formula, symmetry, method, result
Sc3Au2In2, "Cmmm, #65", r2SCAN, resistivity times mean free path along worst axis 31.5 ×10⁻¹⁶ Ω m²
TaPdB, Cmcm, r2SCAN, resistivity times mean free path along worst axis 30.8 ×10⁻¹⁶ Ω m²
K3NaOs2O9, "P6_3/mmc, #194", r2SCAN, resistivity times mean free path along worst axis 683 ×10⁻¹⁶ Ω m²
Zr3Ag4Zn2, "Cccm, #66", r2SCAN, resistivity times mean free path along worst axis 48.3 ×10⁻¹⁶ Ω m²
Ca3Pd4Bi8, "Pbam, #55", r2SCAN+rVV10, resistivity times mean free path along worst axis 41.4 ×10⁻¹⁶ Ω m²
La3Y3ScSe8, "R-3m, #166", r2SCAN+rVV10, resistivity times mean free path along worst axis 23.4 ×10⁻¹⁶ Ω m²
Fe6GaAl, "P4/mmm, #123", r2SCAN, resistivity times mean free path along worst axis 18.4 ×10⁻¹⁶ Ω m²; spin polarisation of current 23 %
La5Pb3, "P6_3/mcm, #193", r2SCAN, resistivity times mean free path along worst axis 144 ×10⁻¹⁶ Ω m²; spin polarisation of current 85 %
Hf3V2Ge3, "P6_3/mcm, #193", r2SCAN, resistivity times mean free path along worst axis 48.4 ×10⁻¹⁶ Ω m²
Sc4Pd3Al, P4/mmm, r2SCAN, resistivity times mean free path along worst axis 14.4 ×10⁻¹⁶ Ω m²
ScTiFe2, "P4/mmm, #123", r2SCAN, resistivity times mean free path along worst axis 13.5 ×10⁻¹⁶ Ω m²; spin polarisation of current 39 %
Cu5AuGe2, "I4/mmm, #139", r2SCAN, resistivity times mean free path along worst axis 8.42 ×10⁻¹⁶ Ω m²